Calculated properties

| Crystal | Case | Functional | Remark | Result |
|---|---|---|---|---|
| H3SiNMe2 adsorbed on the clean Nb(110) surface | coverage 0.81 per nm², intact | r2SCAN+rVV10 | at best metastable, as a reacted form is lower in r2SCAN+rVV10 | surface distortion energy 0.24 eV; ΔE$_{def}$ of the adsorbate 2.15 eV; interaction energy (E$_{int}$) of the distorted fragments, adsorbate and surface -5.25 eV; nonlocal correlation contribution to the adsorption energy (dispersion) -0.49 eV |
| EtSH adsorbed on α-quartz SiO2(0001) with 9.7 F per nm² | coverage 0.70 per nm², intact | r2SCAN+rVV10 | - | surface distortion energy 0.02 eV; ΔE$_{def}$ of the adsorbate 0.00 eV; interaction energy (E$_{int}$) of the distorted fragments, adsorbate and surface -0.33 eV; nonlocal correlation contribution to the adsorption energy (dispersion) -0.17 eV |
| BCl3 adsorbed on Si(100)-(2×1), with one Br on each dimer atom | coverage 0.85 per nm², intact | r2SCAN+rVV10 | - | surface distortion energy 0.00 eV; ΔE$_{def}$ of the adsorbate 0.00 eV; interaction energy (E$_{int}$) of the distorted fragments, adsorbate and surface -0.28 eV; nonlocal correlation contribution to the adsorption energy (dispersion) -0.19 eV; zero-point vibrational energy difference upon adsorption 0.01 eV; highest harmonic wavenumber of the adsorbate 950 cm-1 |
| SiH$_2$Cl$_2$ adsorbed on monolayer MoSe$_2$ (freestanding) | coverage 0.66 per nm², intact | r2SCAN+rVV10 | - | surface distortion energy 0.00 eV; ΔE$_{def}$ of the adsorbate 0.00 eV; interaction energy (E$_{int}$) of the distorted fragments, adsorbate and surface -0.32 eV; nonlocal correlation contribution to the adsorption energy (dispersion) -0.24 eV; zero-point vibrational energy difference upon adsorption 0.01 eV; highest harmonic wavenumber of the adsorbate 2274 cm-1 |
| SiH2(NHtBu)2 adsorbed on 4H-SiC(0001), with one H on each top Si atom | coverage 0.64 per nm², intact | r2SCAN+rVV10 | - | surface distortion energy 0.00 eV; ΔE$_{def}$ of the adsorbate 0.01 eV; interaction energy (E$_{int}$) of the distorted fragments, adsorbate and surface -0.49 eV; nonlocal correlation contribution to the adsorption energy (dispersion) -0.43 eV |
| NF3 adsorbed on bare Al(111) | coverage 0.91 per nm², intact | r2SCAN+rVV10 | at best metastable, as a reacted form is lower in r2SCAN+rVV10 | surface distortion energy 0.00 eV; ΔE$_{def}$ of the adsorbate 0.00 eV; interaction energy (E$_{int}$) of the distorted fragments, adsorbate and surface -0.15 eV; nonlocal correlation contribution to the adsorption energy (dispersion) -0.11 eV; zero-point vibrational energy difference upon adsorption 0.00 eV; highest harmonic wavenumber of the adsorbate 1035 cm-1 |
| Hf(NEtMe)4 adsorbed on bare MgO(100) | coverage 0.71 per nm², intact | r2SCAN+rVV10 | - | surface distortion energy 0.80 eV; ΔE$_{def}$ of the adsorbate 1.61 eV; interaction energy (E$_{int}$) of the distorted fragments, adsorbate and surface -4.14 eV; nonlocal correlation contribution to the adsorption energy (dispersion) -1.06 eV |
| EtOH adsorbed on Ge(111), with one H on each top Ge atom | coverage 0.80 per nm², intact | r2SCAN+rVV10 | - | surface distortion energy 0.01 eV; ΔE$_{def}$ of the adsorbate 0.00 eV; interaction energy (E$_{int}$) of the distorted fragments, adsorbate and surface -0.24 eV; nonlocal correlation contribution to the adsorption energy (dispersion) -0.15 eV |
| HCOOH on an otherwise clean Cu(100) surface | coverage 0.99 per nm², intact | r2SCAN+rVV10 | - | surface distortion energy 0.04 eV; ΔE$_{def}$ of the adsorbate 0.07 eV; interaction energy (E$_{int}$) of the distorted fragments, adsorbate and surface -0.81 eV; nonlocal correlation contribution to the adsorption energy (dispersion) -0.21 eV; zero-point vibrational energy difference upon adsorption 0.01 eV; highest harmonic wavenumber of the adsorbate 3144 cm-1 |
| octafluorocyclobutane adsorbed on bare GaAs(110) | coverage 0.74 per nm², intact | r2SCAN+rVV10 | - | surface distortion energy 0.01 eV; ΔE$_{def}$ of the adsorbate 0.02 eV; interaction energy (E$_{int}$) of the distorted fragments, adsorbate and surface -0.44 eV; nonlocal correlation contribution to the adsorption energy (dispersion) -0.30 eV |
| (2,4-dimethylpentadienyl)(ethylcyclopentadienyl)ruthenium adsorbed on bare RuAl(110) | coverage 1.00 per nm², intact | r2SCAN+rVV10 | partly dissociated, with a bond stretched by over 18% | surface distortion energy 0.74 eV; ΔE$_{def}$ of the adsorbate 5.99 eV; interaction energy (E$_{int}$) of the distorted fragments, adsorbate and surface -9.66 eV |
| RuCp2 adsorbed on fluorinated monoclinic ZrO2(001), with 7.5 bridging F per nm² | coverage 0.93 per nm², intact | r2SCAN+rVV10 | - | surface distortion energy 0.14 eV; ΔE$_{def}$ of the adsorbate 0.04 eV; interaction energy (E$_{int}$) of the distorted fragments, adsorbate and surface -0.93 eV; nonlocal correlation contribution to the adsorption energy (dispersion) -0.45 eV |
| ClF3 adsorbed on hydroxylated bixbyite In2O3(111), with 3.4 bridging OH per nm² | coverage 0.56 per nm², intact | r2SCAN+rVV10 | partly dissociated, with a bond stretched by over 18%; at best metastable, as a reacted form is lower in r2SCAN+rVV10 | surface distortion energy 0.75 eV; ΔE$_{def}$ of the adsorbate 1.31 eV; interaction energy (E$_{int}$) of the distorted fragments, adsorbate and surface -3.94 eV; nonlocal correlation contribution to the adsorption energy (dispersion) -0.26 eV; zero-point vibrational energy difference upon adsorption 0.02 eV; highest harmonic wavenumber of the adsorbate 646 cm-1 |
| CO2 adsorbed on a free monolayer of MoS2, with one top S in 16 missing | coverage 0.72 per nm², intact | r2SCAN+rVV10 | - | surface distortion energy 0.00 eV; ΔE$_{def}$ of the adsorbate 0.00 eV; interaction energy (E$_{int}$) of the distorted fragments, adsorbate and surface -0.21 eV; nonlocal correlation contribution to the adsorption energy (dispersion) -0.14 eV; zero-point vibrational energy difference upon adsorption 0.01 eV; highest harmonic wavenumber of the adsorbate 2403 cm-1 |
| pyridine adsorbed on AlN(10-10), with one F on each top Al and one H on each top N | coverage 1.08 per nm², intact | r2SCAN+rVV10 | - | surface distortion energy 0.12 eV; ΔE$_{def}$ of the adsorbate 0.01 eV; interaction energy (E$_{int}$) of the distorted fragments, adsorbate and surface -0.82 eV; nonlocal correlation contribution to the adsorption energy (dispersion) -0.25 eV |
| PH$_3$/H-diamond(111) adsorption system (one H per top C atom) | coverage 1.14 per nm², intact | r2SCAN+rVV10 | - | surface distortion energy 0.00 eV; ΔE$_{def}$ of the adsorbate 0.00 eV; interaction energy (E$_{int}$) of the distorted fragments, adsorbate and surface -0.17 eV; nonlocal correlation contribution to the adsorption energy (dispersion) -0.12 eV; zero-point vibrational energy difference upon adsorption 0.02 eV; highest harmonic wavenumber of the adsorbate 2396 cm-1 |
| NO on θ-TaN(0001) carrying a complete NH overlayer in the lattice sites of the next N layer | coverage 1.12 per nm², intact | r2SCAN+rVV10 | an idealized termination; a bond of the surface opens | surface distortion energy 1.65 eV; ΔE$_{def}$ of the adsorbate 0.46 eV; interaction energy (E$_{int}$) of the distorted fragments, adsorbate and surface -2.73 eV; nonlocal correlation contribution to the adsorption energy (dispersion) -0.19 eV; zero-point vibrational energy difference upon adsorption 0.08 eV; highest harmonic wavenumber of the adsorbate 1306 cm-1 |
| CO adsorbate on fluorinated anatase TiO$_2$(001), σ(terminal F) = 4.7 nm⁻² | coverage 0.78 per nm², intact | r2SCAN+rVV10 | the real surface's reconstruction is left out | surface distortion energy 0.42 eV; ΔE$_{def}$ of the adsorbate 0.00 eV; interaction energy (E$_{int}$) of the distorted fragments, adsorbate and surface -0.70 eV; nonlocal correlation contribution to the adsorption energy (dispersion) -0.16 eV; zero-point vibrational energy difference upon adsorption 0.05 eV; highest harmonic wavenumber of the adsorbate 2260 cm-1 |
| O$_2$ on an otherwise clean Ag(111) surface | coverage 0.87 per nm², intact | r2SCAN+rVV10 | - | surface distortion energy 0.03 eV; ΔE$_{def}$ of the adsorbate 0.20 eV; interaction energy (E$_{int}$) of the distorted fragments, adsorbate and surface -0.48 eV; nonlocal correlation contribution to the adsorption energy (dispersion) -0.15 eV; zero-point vibrational energy difference upon adsorption 0.01 eV; highest harmonic wavenumber of the adsorbate 1132 cm-1 |
| aniline adsorbed on bare tetragonal SrTiO3(001), SrO-ended | coverage 0.83 per nm², intact | r2SCAN+rVV10 | the real surface's reconstruction is left out | surface distortion energy 0.12 eV; ΔE$_{def}$ of the adsorbate 0.16 eV; interaction energy (E$_{int}$) of the distorted fragments, adsorbate and surface -1.29 eV; nonlocal correlation contribution to the adsorption energy (dispersion) -0.35 eV |
| Hf(NEtMe)4 adsorbed on bare rutile SnO2(110) | coverage 0.58 per nm², intact | r2SCAN+rVV10 | partly dissociated, with a bond stretched by over 18%; at best metastable, as a reacted form is lower in r2SCAN+rVV10 | surface distortion energy 2.66 eV; ΔE$_{def}$ of the adsorbate 5.41 eV; interaction energy (E$_{int}$) of the distorted fragments, adsorbate and surface -12.08 eV; nonlocal correlation contribution to the adsorption energy (dispersion) -1.46 eV |
| CoCp2 adsorbed on bare wurtzite ZnO(10-10) | coverage 0.75 per nm², intact | r2SCAN+rVV10 | the gap nearly closes, so it's sensitive to the cell and method | surface distortion energy 0.21 eV; ΔE$_{def}$ of the adsorbate 0.07 eV; interaction energy (E$_{int}$) of the distorted fragments, adsorbate and surface -1.58 eV; nonlocal correlation contribution to the adsorption energy (dispersion) -0.46 eV |
| CF$_4$ adsorbed on aminated monoclinic HfO$_2$ (001) with surface densities of 3.8 bridging NH$_2$ and 3.8 bridging OH per nm² | coverage 0.95 per nm², intact | r2SCAN+rVV10 | the surface is metastable, as it has a lower form | surface distortion energy 0.00 eV; ΔE$_{def}$ of the adsorbate 0.00 eV; interaction energy (E$_{int}$) of the distorted fragments, adsorbate and surface -0.31 eV; nonlocal correlation contribution to the adsorption energy (dispersion) -0.20 eV; zero-point vibrational energy difference upon adsorption 0.01 eV; highest harmonic wavenumber of the adsorbate 1247 cm-1 |
| CoCp(CO)2 adsorbed on GaN(0001), with NH2 on three in four of the top Ga atoms and NH3 on the rest | coverage 0.95 per nm², intact | r2SCAN+rVV10 | the slab has an unscreened polarization field | surface distortion energy 0.01 eV; ΔE$_{def}$ of the adsorbate 0.00 eV; interaction energy (E$_{int}$) of the distorted fragments, adsorbate and surface -0.63 eV; nonlocal correlation contribution to the adsorption energy (dispersion) -0.38 eV |